First-principles data

[r²SCAN] Ga3IrBa2 [P6_3/mmc]: 4p orbital population per Ga atom (occupied states) = 2.5, gallium 4p band centre (filled states only, Fermi level at zero) = -2.48 eV